{"compound": "B1 Ir6 Ti2", "space_group": "No. 225", "system": "(311) face", "method": "r²SCAN", "work function [eV]": 4.7}
{"compound": "Au2 Sr3 Zn3", "space_group": "No. 63", "system": "(041) face", "method": "r²SCAN", "work function [eV]": 2.8}